| crystal | space group | theory | result |
|---|---|---|---|
| La10Ge3Te3 | #189 | r2SCAN | Ge 4p PDOS per atom integrated over occupied states 3.0; centre of gravity of the occupied Ge 4p states with respect to the Fermi energy -1.56 eV; Te 5s PDOS per atom integrated over occupied states 1.6; centre of gravity of the occupied Te 5s states with respect to the Fermi energy -12.12 eV; Te 5p PDOS per atom integrated over occupied states 4.2; centre of gravity of the occupied Te 5p states with respect to the Fermi energy -4.04 eV |
| SrFeO2Br | C2/m | r²SCAN+U | Fe 3d PDOS per atom integrated over occupied states 5.7; centroid of the occupied Fe 3d PDOS (E_VBM = 0) -5.46 eV; O 2p PDOS per atom integrated over occupied states 5.2; centroid of the occupied O 2p PDOS (E_VBM = 0) -2.36 eV; Br 4p PDOS per atom integrated over occupied states 5.7; centroid of the occupied Br 4p PDOS (E_VBM = 0) -1.90 eV |
| Bi3Pd12Y | #123 | r2SCAN | Bi 6p PDOS per atom integrated over occupied states 3.0; centre of gravity of the occupied Bi 6p states with respect to the Fermi energy -4.72 eV |
| Hf(SO4)2·4H2O | #70 | r²SCAN+rVV10 | Hf 5d PDOS per atom integrated over occupied states 1.7; centroid of the occupied Hf 5d PDOS (E_VBM = 0) -4.86 eV; H 1s PDOS per atom integrated over occupied states 0.4; centroid of the occupied H 1s PDOS (E_VBM = 0) -7.12 eV; S 3p PDOS per atom integrated over occupied states 1.2; centroid of the occupied S 3p PDOS (E_VBM = 0) -6.12 eV |
| Sc3ZrC2S2 | P3m1 | r2SCAN | Sc 3d PDOS per atom integrated over occupied states 1.7; Zr 4d PDOS per atom integrated over occupied states 2.8; C 2p PDOS per atom integrated over occupied states 3.5; centre of gravity of the occupied C 2p states with respect to the Fermi energy -2.52 eV; S 3p PDOS per atom integrated over occupied states 4.8; centre of gravity of the occupied S 3p states with respect to the Fermi energy -4.53 eV |
| NbZrFeCaO7 | #15 | r²SCAN+U | Fe 3d PDOS per atom integrated over occupied states 5.6; centroid of the occupied Fe 3d PDOS (E_VBM = 0) -5.74 eV; Zr 4d PDOS per atom integrated over occupied states 1.7; centroid of the occupied Zr 4d PDOS (E_VBM = 0) -3.47 eV; Nb 4d PDOS per atom integrated over occupied states 2.5; centroid of the occupied Nb 4d PDOS (E_VBM = 0) -4.31 eV |
| La6Cu2Al | Immm | r2SCAN | Al 3p PDOS per atom integrated over occupied states 2.1; centre of gravity of the occupied Al 3p states with respect to the Fermi energy -1.37 eV |
| VMoTe4 | Cm | r²SCAN+rVV10 | Te 5p PDOS per atom integrated over occupied states 4.1; centre of gravity of the occupied Te 5p states with respect to the Fermi energy -3.11 eV |
| Ir2YbSr7O12 | #155 | r2SCAN | O 2p PDOS per atom integrated over occupied states 5.1; centre of gravity of the occupied O 2p states with respect to the Fermi energy -3.46 eV |
| Ga3Au4CuCa2 | #115 | r2SCAN | Cu 3d PDOS per atom integrated over occupied states 9.8; centre of gravity of the occupied Cu 3d states with respect to the Fermi energy -2.49 eV; Au 5d PDOS per atom integrated over occupied states 9.6; centre of gravity of the occupied Au 5d states with respect to the Fermi energy -5.18 eV; Ga 4s PDOS per atom integrated over occupied states 1.5; centre of gravity of the occupied Ga 4s states with respect to the Fermi energy -6.57 eV |
| CeCr3B4O12 | #155 | r²SCAN+U | B 2p PDOS per atom integrated over occupied states 1.0; centroid of the occupied B 2p PDOS (E_VBM = 0) -6.97 eV; O 2p PDOS per atom integrated over occupied states 4.9; centroid of the occupied O 2p PDOS (E_VBM = 0) -5.33 eV |
| Zn4Ir4Ba3 | #217 | r2SCAN | Ba 5p PDOS per atom integrated over occupied states 6.0; centre of gravity of the occupied Ba 5p states with respect to the Fermi energy -13.40 eV; Ir 5d PDOS per atom integrated over occupied states 8.5; centre of gravity of the occupied Ir 5d states with respect to the Fermi energy -2.06 eV; Zn 3d PDOS per atom integrated over occupied states 10; centre of gravity of the occupied Zn 3d states with respect to the Fermi energy -6.91 eV |
| Hf2Zn3Ga | Pmm2 | r2SCAN | Ga 4p PDOS per atom integrated over occupied states 2.9; centre of gravity of the occupied Ga 4p states with respect to the Fermi energy -3.29 eV |
| La2Pt4ZnGe3 | P-4m2 | r2SCAN | Zn 3d PDOS per atom integrated over occupied states 10; centre of gravity of the occupied Zn 3d states with respect to the Fermi energy -7.53 eV; Ge 4s PDOS per atom integrated over occupied states 1.4; centre of gravity of the occupied Ge 4s states with respect to the Fermi energy -9.25 eV; Ge 4p PDOS per atom integrated over occupied states 2.9; centre of gravity of the occupied Ge 4p states with respect to the Fermi energy -3.72 eV |
| RhRu2Y5 | #140 | r2SCAN | Y 4d PDOS per atom integrated over occupied states 1.9; centre of gravity of the occupied Y 4d states with respect to the Fermi energy -1.89 eV; Ru 4d PDOS per atom integrated over occupied states 7.6; centre of gravity of the occupied Ru 4d states with respect to the Fermi energy -2.03 eV; Rh 4d PDOS per atom integrated over occupied states 8.5; centre of gravity of the occupied Rh 4d states with respect to the Fermi energy -2.19 eV |
| Sr2YPt4In3 | P-4m2 | r2SCAN | Y 4d PDOS per atom integrated over occupied states 2.0; centre of gravity of the occupied Y 4d states with respect to the Fermi energy -2.68 eV; Pt 5d PDOS per atom integrated over occupied states 9.2; centre of gravity of the occupied Pt 5d states with respect to the Fermi energy -3.12 eV; In 5s PDOS per atom integrated over occupied states 1.3; centre of gravity of the occupied In 5s states with respect to the Fermi energy -5.90 eV |